Na2CaSbH (P4/mmm, #123) | DFT-LDA | average electron effective mass: 0.36 mₑ
TaTi2Mo3 (P4/mmm) | GGA-PBEsol | D(E) averaged from about 0.2 eV below to about 0.2 eV above EF: 1.486 states/eV per atom | ħω_p (directional average): 7.453 eV | ħω_p,ab: 7.567 eV | bare c-axis plasma frequency ωp,c: 7.220 eV | ⟨ρλ⟩ (orientational average): 4.782 10⁻¹⁶ Ω m² | (ρλ)_ab: 4.540 10⁻¹⁶ Ω m²
ordered Mg0.5Cd0.5GeP1.5As0.5 (P1, #1) | HSE06 hybrid DFT | calculated band gap: 1.93 eV
ordered Cs0.5Rb0.5K2TeH (I4/mmm, #139) | PET-MAD-S 1.6 (machine-learned potential) | Hill-averaged shear modulus GH: 9.50 GPa | aggregate Young's modulus Y (VRH): 23.68 GPa | frequency of the highest optical mode at Γ in the computed cell: 872.4 cm-1 | polycrystalline Poisson's ratio ν (Hill average): 0.246 | polycrystalline longitudinal elastic wave velocity vl: 2.974 km/s | S-wave velocity of the polycrystalline material: 1.726 km/s
orthorhombic LaTaO4, under biaxial strain of +3% in the (100) plane | HSE06 hybrid DFT | calculated band gap: 5.12 eV
Pb2Fe2OS2F2 (I4/mmm, #139), fixed Ba2Fe2OS2F2 cell | GGA-PBEsol | D(E) averaged from about 0.2 eV below to about 0.2 eV above EF: 0.410 states/eV per atom | degree of spin polarisation around EF: -56.17 % | largest atomic spin magnetic moment: 3.260 μ_B
B4CO4 (I-4, #82) | SCAN | mean atomic volume: 6.6 A^3/atom
NaNCO (R-3, #148), fixed AgNCO cell | r2SCAN meta-GGA | static relative permittivity: 3.6
Ga4Al2N3As3 (P-4m2, #115) | GGA-PBEsol (remark: without LO-TO splitting) | highest-frequency Γ mode without LO–TO splitting: 534 cm-1
lithium indium oxide LiInO2 (I-42d, #122) | GGA-PBEsol | mh* (harmonic average over directions): 0.837 mₑ | Hill-averaged shear modulus GH: 22.34 GPa | aggregate Young's modulus Y (VRH): 60.80 GPa | second-order elastic constant C11: 75.44 GPa | second-order elastic constant C12: 67.93 GPa | second-order elastic constant C13: 66.20 GPa
W5Nb3 intermetallic (P-4m2, #115) | GGA-PBEsol | bulk resistivity at room temperature: 46.4 μΩ·cm
ordered Cd0.5Zn0.5S0.25Te0.5Se0.25 (Pm, #6) | Stillinger-Weber (force field) | mean atomic volume: 27.3 A^3/atom
gamma-TiAl (P4/mmm), -2% uniaxial strain along [001] | HSE06 hybrid DFT (remark: without LO-TO splitting) | highest-frequency Γ mode without LO–TO splitting: 311 cm-1
TiRhGa intermetallic (P6_3/mmc, #194) | HSE06 hybrid DFT | B0: 183 GPa
NbOCl2Br (C2/m), at 2 GPa | rVV10 | mean atomic volume: 22.1 A^3/atom
V2CGe (P6_3/mmc, #194) | HSE06 hybrid DFT | calculated band gap: 0.00 eV; vs experiment: band gap 0 eV (MAX phase, a metal, no gap)